Simulation summary

Sn6SSe3Te2 (Pmm2) by DFT-r2SCAN => theoretical density 5.900 g/cm³, mean nearest-neighbour (NN) spacing 2.888 angstrom, a 4.274 angstrom, length of lattice vector b 6.165 angstrom, c lattice constant 13.21 angstrom, average nearest-neighbor distance at the 6-coordinate Sn site 3.082 angstrom
VSi2 (Fddd) by DFT-PBEsol => theoretical density 4.764 g/cm³, mean nearest-neighbour (NN) spacing 2.454 angstrom, a 4.507 angstrom, length of lattice vector b 7.929 angstrom, c lattice constant 8.357 angstrom, average nearest-neighbor distance at the 10-coordinate V site 2.564 angstrom; vs lab value: VSi2 (hexagonal, P6222): density 4.5 g/cm³
AgCuAl4 (P4/mcc) by DFT-PBEsol => theoretical density 4.868 g/cm³, mean nearest-neighbour (NN) spacing 2.546 angstrom, a 6.121 angstrom, c lattice constant 5.086 angstrom, average nearest-neighbor distance at the 10-coordinate Ag site 2.702 angstrom
In2GaSb3 (P3m1) by DFT-r2SCAN => theoretical density 5.550 g/cm³, mean nearest-neighbour (NN) spacing 2.748 angstrom, a 4.542 angstrom, c lattice constant 22.26 angstrom, average nearest-neighbor distance at the 4-coordinate Sb site 2.783 angstrom
CdCo2P2 (I4/mmm) by DFT-r2SCAN => theoretical density 7.351 g/cm³, mean nearest-neighbour (NN) spacing 2.364 angstrom, a 3.867 angstrom, c lattice constant 8.829 angstrom, average nearest-neighbor distance at the 16-coordinate Cd site 2.943 angstrom
Pd8Zn (I4/mmm) by DFT-r2SCAN => theoretical density 11.49 g/cm³, mean nearest-neighbour (NN) spacing 2.724 angstrom, a 8.277 angstrom, c lattice constant 3.868 angstrom, average nearest-neighbor distance at the 12-coordinate Zn site 2.728 angstrom
Mg5S3Se2 (Cm) by DFT-HSE06 => theoretical density 2.589 g/cm³, mean nearest-neighbour (NN) spacing 2.476 angstrom, a 13.56 angstrom, length of lattice vector b 4.085 angstrom, c lattice constant 10.01 angstrom, β angle of the conventional unit cell 119.6 degrees
PtTa2S3Se3 (P3m1) by r²SCAN+rVV10 => theoretical density 7.842 g/cm³, mean nearest-neighbour (NN) spacing 2.486 angstrom, a 3.492 angstrom, c lattice constant 17.84 angstrom, average nearest-neighbor distance at the 6-coordinate Ta site 2.543 angstrom
Ge3Sn2S5Se5 (P3m1) by r²SCAN+D3(BJ) => theoretical density 4.947 g/cm³, mean nearest-neighbour (NN) spacing 2.540 angstrom, a 3.601 angstrom, c lattice constant 30.19 angstrom, average nearest-neighbor distance at the 6-coordinate Ge site 2.512 angstrom
InGa2AlAs2P2 (P2) by DFT-r2SCAN => theoretical density 4.482 g/cm³, mean nearest-neighbour (NN) spacing 2.427 angstrom, a 5.667 angstrom, length of lattice vector b 5.671 angstrom, c lattice constant 5.685 angstrom, β angle of the conventional unit cell 90.16 degrees
Nb2HfC3 (Immm) by DFT-r2SCAN => theoretical density 9.537 g/cm³, mean nearest-neighbour (NN) spacing 2.259 angstrom, a 3.204 angstrom, length of lattice vector b 4.531 angstrom, c lattice constant 9.605 angstrom, average nearest-neighbor distance at the 6-coordinate Hf site 2.274 angstrom
W2V3MoCr2 (I4mm) by DFT-r2SCAN => theoretical density 10.91 g/cm³, mean nearest-neighbour (NN) spacing 2.582 angstrom, a 4.267 angstrom, c lattice constant 12.05 angstrom, Mo–neighbour distance averaged over the 8 closest atoms 2.639 angstrom, V–neighbour distance averaged over the 8 closest atoms 2.608 angstrom